Calculated properties

Formula  System  Method  Average bond distance between V and the ligand's phenolic O [Å]  Mean distance from vanadium to its oxo oxygen atoms [Å]  Average vanadium–water bond length [Å]  Number of solute–H···OH₂ hydrogen bonds to the outer waters  H-bond count with outer waters (solute as acceptor)
aqueous-phase [VO(C₆H₄O₂)(H₂O)₃]  octahedral, doublet, ligand bound by 2 phenolic O; ligand, in any protonation state: catecholate  B3LYP-D4/C-PCM with 12 explicit outer waters  1.962  1.604  2.180  6  5